Calculated properties

## alpha-WSi₂
r2SCAN+rVV10 results
formation energy: -0.33 eV atom⁻¹
measured: formation enthalpy -91.8 kJ/mol, or -0.317 eV/atom

## ZrAt₂ in P6₃/mmc, temperature: 300
r2SCAN+D4 results
phonon thermal conductivity along the c axis at 300 K from r2SCAN Boltzmann transport calculations: 0.77 W/m·K